We ran DFT-r2SCAN on Sc3Pt4Ga4 [Immm] and found that its electrons per atom (filled shells, Ga 4p) is 2.3 and its band centre from the Fermi level (filled shells, Ga 4p) is -3.66 eV. When InSn₃Bi [#62] is calculated with r2SCAN+rVV10, the electrons per atom (filled shells, In 5s) is 1.4, the band centre from the Fermi level (filled shells, In 5s) is -4.91 eV, the electrons per atom (filled shells, In 5p) is 1.8, the electrons per atom (filled shells, Sn 5s) is 1.6, the band centre from the Fermi level (filled shells, Sn 5s) is -6.68 eV and the electrons per atom (filled shells, Sn 5p) is 2.3. We ran r2SCAN+rVV10 on Fr₂TlInBr₆ [#225] and found that its electrons per atom (filled shells, Br 4p) is 5.5 and its band centre from the valence band top (filled shells, Br 4p) is -1.92 eV. When Dy3Ni6Ga2 [Im-3m] is calculated with DFT-r2SCAN, the electrons per atom (filled shells, Dy 5d) is 2.3, the band centre from the Fermi level (filled shells, Dy 5d) is -2.51 eV, the electrons per atom (filled shells, Ni 3d) is 8.9, the band centre from the Fermi level (filled shells, Ni 3d) is -2.03 eV, the electrons per atom (filled shells, Ga 4s) is 1.2 and the band centre from the Fermi level (filled shells, Ga 4s) is -7.37 eV. We ran DFT-r2SCAN on MgZrMn2Ge2 [P4mm] and found that its electrons per atom (filled shells, Ge 4p) is 3.6 and its band centre from the Fermi level (filled shells, Ge 4p) is -3.05 eV. When La₄PtPSe₂ [#10] is calculated with r2SCAN+rVV10, the electrons per atom (filled shells, La 5d) is 2.0, the band centre from the Fermi level (filled shells, La 5d) is -2.79 eV, the electrons per atom (filled shells, La 4f) is 0.2, the band centre from the Fermi level (filled shells, La 4f) is -2.60 eV, the electrons per atom (filled shells, Pt 5d) is 8.9 and the band centre from the Fermi level (filled shells, Pt 5d) is -3.60 eV. When Na₃USb₃Se₈ [#166] is calculated with r2SCAN+rVV10, the electrons per atom (filled shells, Se 4p) is 4.6 and the band centre from the valence band top (filled shells, Se 4p) is -2.64 eV. We ran r2SCAN+rVV10 on CsRbAuCl [#160] and found that its electrons per atom (filled shells, Cl 3p) is 5.8 and its band centre from the valence band top (filled shells, Cl 3p) is -1.95 eV. We ran DFT-r2SCAN on BaAu₅Sn₂ [#71] and found that its electrons per atom (filled shells, Sn 5p) is 3.1 and its band centre from the Fermi level (filled shells, Sn 5p) is -3.24 eV. We ran DFT-r2SCAN on Ti3Cu2Ga [P4/mmm] and found that its electrons per atom (filled shells, Ti 3d) is 3.0, its band centre from the Fermi level (filled shells, Ti 3d) is -1.69 eV, its electrons per atom (filled shells, Cu 3d) is 9.6, its band centre from the Fermi level (filled shells, Cu 3d) is -3.39 eV, its electrons per atom (filled shells, Ga 4s) is 1.1 and its band centre from the Fermi level (filled shells, Ga 4s) is -7.04 eV. When Y2Pt [Pnma] is calculated with DFT-r2SCAN, the electrons per atom (filled shells, Y 4d) is 2.0, the band centre from the Fermi level (filled shells, Y 4d) is -1.94 eV, the electrons per atom (filled shells, Pt 5d) is 8.9 and the band centre from the Fermi level (filled shells, Pt 5d) is -3.56 eV. When Ni3Cu [R-3m] is calculated with DFT-r2SCAN, the electrons per atom (filled shells, Ni 3d) is 8.8, the band centre from the Fermi level (filled shells, Ni 3d) is -2.27 eV, the electrons per atom (filled shells, Cu 3d) is 9.8 and the band centre from the Fermi level (filled shells, Cu 3d) is -3.07 eV. We ran DFT-r2SCAN on Sr₂Rh₃CuZn₄ [#115] and found that its electrons per atom (filled shells, Rh 4d) is 9.0, its band centre from the Fermi level (filled shells, Rh 4d) is -1.80 eV, its electrons per atom (filled shells, Cu 3d) is 9.8, its band centre from the Fermi level (filled shells, Cu 3d) is -2.96 eV, its electrons per atom (filled shells, Zn 3d) is 10 and its band centre from the Fermi level (filled shells, Zn 3d) is -7.03 eV. When KZnSbTe₃ [#11] is calculated with r2SCAN+rVV10, the electrons per atom (filled shells, K 3p) is 6.0, the band centre from the valence band top (filled shells, K 3p) is -14.19 eV, the electrons per atom (filled shells, Zn 3d) is 10, the band centre from the valence band top (filled shells, Zn 3d) is -6.97 eV, the electrons per atom (filled shells, Sb 5s) is 1.9 and the band centre from the valence band top (filled shells, Sb 5s) is -8.42 eV. When Mg₃Ta₆O₁₁ [#164] is calculated with DFT-r2SCAN, the electrons per atom (filled shells, Ta 5d) is 3.2, the band centre from the valence band top (filled shells, Ta 5d) is -3.38 eV, the electrons per atom (filled shells, O 2p) is 5.1 and the band centre from the valence band top (filled shells, O 2p) is -5.71 eV. When LaRu₂Si₂N [#139] is calculated with DFT-r2SCAN, the electrons per atom (filled shells, La 5d) is 1.6, the band centre from the Fermi level (filled shells, La 5d) is -2.97 eV, the electrons per atom (filled shells, La 4f) is 0.2, the band centre from the Fermi level (filled shells, La 4f) is -2.16 eV, the electrons per atom (filled shells, Ru 4d) is 7.6 and the band centre from the Fermi level (filled shells, Ru 4d) is -2.35 eV. When C₈H₁₃BaCoNO₁₀ [#2] is calculated with r2SCAN+U+rVV10, the electrons per atom (filled shells, O 2p) is 4.8, the band centre from the valence band top (filled shells, O 2p) is -3.90 eV, the electrons per atom (filled shells, N 2p) is 3.4, the band centre from the valence band top (filled shells, N 2p) is -4.92 eV, the electrons per atom (filled shells, H 1s) is 0.6 and the band centre from the valence band top (filled shells, H 1s) is -6.00 eV. When RbCoOs₂O₈ [#12] is calculated with r2SCAN+U, the electrons per atom (filled shells, Rb 4p) is 6.0, the band centre from the Fermi level (filled shells, Rb 4p) is -10.90 eV, the electrons per atom (filled shells, Co 3d) is 7.1, the band centre from the Fermi level (filled shells, Co 3d) is -4.05 eV, the electrons per atom (filled shells, Os 5d) is 5.0 and the band centre from the Fermi level (filled shells, Os 5d) is -6.90 eV. We ran r2SCAN+rVV10 on RbTl2CdCl5 [Immm] and found that its electrons per atom (filled shells, Rb 4p) is 6.0, its band centre from the valence band top (filled shells, Rb 4p) is -9.59 eV, its electrons per atom (filled shells, Tl 6s) is 2.0, its band centre from the valence band top (filled shells, Tl 6s) is -3.15 eV, its electrons per atom (filled shells, Tl 6p) is 0.7 and its electrons per atom (filled shells, Cd 4d) is 10. We ran DFT-r2SCAN on Zr2Rh5ZnB2 [P4/mbm] and found that its electrons per atom (filled shells, B 2p) is 2.5 and its band centre from the Fermi level (filled shells, B 2p) is -4.64 eV. We ran DFT-r2SCAN on AmZnSbO [#129] and found that its electrons per atom (filled shells, Sb 5s) is 1.7, its band centre from the Fermi level (filled shells, Sb 5s) is -9.40 eV, its electrons per atom (filled shells, Sb 5p) is 4.1, its band centre from the Fermi level (filled shells, Sb 5p) is -2.70 eV, its electrons per atom (filled shells, O 2p) is 4.7 and its band centre from the Fermi level (filled shells, O 2p) is -4.38 eV. When YPdAs₂ [#139] is calculated with DFT-r2SCAN, the electrons per atom (filled shells, Y 4d) is 2.1, the electrons per atom (filled shells, Pd 4d) is 9.3, the band centre from the Fermi level (filled shells, Pd 4d) is -3.40 eV, the electrons per atom (filled shells, As 4s) is 1.6, the band centre from the Fermi level (filled shells, As 4s) is -11.20 eV and the electrons per atom (filled shells, As 4p) is 3.6. When ZrTi₂Ir₃ [#123] is calculated with DFT-r2SCAN, the electrons per atom (filled shells, Zr 4d) is 3.1, the band centre from the Fermi level (filled shells, Zr 4d) is -2.56 eV, the electrons per atom (filled shells, Ti 3d) is 2.8, the band centre from the Fermi level (filled shells, Ti 3d) is -3.42 eV, the electrons per atom (filled shells, Ir 5d) is 7.9 and the band centre from the Fermi level (filled shells, Ir 5d) is -3.80 eV. We ran DFT-r2SCAN on Mg₂CuAgBi₂ [#6] and found that its electrons per atom (filled shells, Bi 6p) is 4.3 and its band centre from the Fermi level (filled shells, Bi 6p) is -3.17 eV. When Ba₂Fe₂OSe₂F₂ [#139] is calculated with DFT-r2SCAN, the electrons per atom (filled shells, Se 4p) is 5.1, the band centre from the valence band top (filled shells, Se 4p) is -2.87 eV, the electrons per atom (filled shells, F 2p) is 5.7 and the band centre from the valence band top (filled shells, F 2p) is -5.43 eV. We ran r2SCAN+rVV10 on C₁₆H₃₂CoN₂O₁₆P₄ [#2] and found that its electrons per atom (filled shells, C 2p) is 2.9, its band centre from the valence band top (filled shells, C 2p) is -5.26 eV, its electrons per atom (filled shells, P 3p) is 1.1, its band centre from the valence band top (filled shells, P 3p) is -7.32 eV, its electrons per atom (filled shells, O 2p) is 4.9 and its band centre from the valence band top (filled shells, O 2p) is -5.17 eV. We ran DFT-r2SCAN on In2GaSn2 [C2/m] and found that its electrons per atom (filled shells, Ga 4p) is 1.9, its band centre from the Fermi level (filled shells, Ga 4p) is -4.06 eV, its electrons per atom (filled shells, Sn 5s) is 1.6, its band centre from the Fermi level (filled shells, Sn 5s) is -6.44 eV, its electrons per atom (filled shells, Sn 5p) is 2.3 and its band centre from the Fermi level (filled shells, Sn 5p) is -3.23 eV. We ran DFT-r2SCAN on Au₃InSn [#11] and found that its electrons per atom (filled shells, Au 5d) is 9.7, its band centre from the Fermi level (filled shells, Au 5d) is -4.66 eV, its electrons per atom (filled shells, In 5s) is 1.4, its band centre from the Fermi level (filled shells, In 5s) is -5.36 eV, its electrons per atom (filled shells, In 5p) is 2.1 and its band centre from the Fermi level (filled shells, In 5p) is -3.77 eV. We ran DFT-r2SCAN on Hf₄AuC₂ [#63] and found that its electrons per atom (filled shells, Hf 5d) is 2.9, its band centre from the Fermi level (filled shells, Hf 5d) is -2.71 eV, its electrons per atom (filled shells, Au 5d) is 9.4, its band centre from the Fermi level (filled shells, Au 5d) is -5.70 eV, its electrons per atom (filled shells, C 2p) is 3.4 and its band centre from the Fermi level (filled shells, C 2p) is -3.20 eV. When La3CoPd [P21/c] is calculated with DFT-r2SCAN, the electrons per atom (filled shells, Pd 4d) is 9.2 and the band centre from the Fermi level (filled shells, Pd 4d) is -3.37 eV. We ran DFT-r2SCAN on K₃Pb(HF₂)F₆ [#15] and found that its electrons per atom (filled shells, K 3p) is 6.0, its band centre from the valence band top (filled shells, K 3p) is -8.99 eV, its electrons per atom (filled shells, Pb 6s) is 0.8, its band centre from the valence band top (filled shells, Pb 6s) is -5.73 eV, its electrons per atom (filled shells, Pb 6p) is 0.7 and its band centre from the valence band top (filled shells, Pb 6p) is -2.57 eV. When YCrW₂O₈ [#13] is calculated with r2SCAN+U, the electrons per atom (filled shells, Y 4d) is 1.1, the band centre from the valence band top (filled shells, Y 4d) is -5.35 eV, the electrons per atom (filled shells, Cr 3d) is 4.0, the band centre from the valence band top (filled shells, Cr 3d) is -3.52 eV, the electrons per atom (filled shells, W 5d) is 3.2 and the band centre from the valence band top (filled shells, W 5d) is -5.46 eV.